Computed values

the dissociation of adsorbed SiH3CH3 into adsorbed CH3 and SiH3 on mixed Co/Si-terminated CoSi(100) precovered with 20.5 cobalt atoms per nm² (slab area 1.17 × 10⁻¹⁴ cm² per cell) was studied in r2SCAN+rVV10//rev-vdW-DF2 (remark: not checked against measurements; the energy of spin polarization is rev-vdW-DF2's; a pose with a barely broken bond is lower; an adsorbed state may be short-lived; it may split as it lands; the slab's lower magnetic state isn't used), where its reaction energy (each species adsorbed separately) equals -0.69 eV.
substitutional F at the O site in a-InGaZnO with In:Ga:Zn = 3:1:1 (oxygen position formerly bound to one gallium (1.83 Å) and two indium atoms (2.07, 2.20 Å)) was studied in HSE06 (remark: a learned potential made the glass; not checked against measurements; one site in one model), where its Fermi level, counted upwards from the conduction band minimum, at which the ion takes two electrons and parts into a neutral O vacancy and a distant ion (charge +1) equals 0.50 eV.
An ordered monolayer of the carboxylic acid C12H24O2 (R-COOH → RCOO* + ½ H2, R = undecyl) on pristine (110) facet of Ta (areal density 3.72 nm⁻², 2-molecule supercell) was studied in rev-vdW-DF2 (remark: a carboxylate has bent over, and binds through its carbon too), where its number of gauche bonds in the tails equals 0 per cell, its mean number of bonds to the surface equals 8 per molecule, its mean bond length from the molecule's O to the surface's Ta equals 2.25 Å and its mean bond length from the molecule's C to the surface's Ta equals 2.54 Å.
the reaction Al(CH3)2Cl* → Al(CH3)Cl* + CH3* on Al/Ni-terminated NiAl(110) precovered with 2.4 dmap per nm² (1.64 nm² cell, dmap: 1-dimethylamino-2-propoxide) was studied in rev-vdW-DF2 (remark: this method missed its lab check on clean surfaces' barriers; the layer has a lower arrangement that the search missed; the barrier may be too high, as the path starts above the reactants' lowest state; the layer rearranges into a higher form than its reference, and a lower one may exist), where its activation barrier from the adsorbed reactant equals 0.33 eV.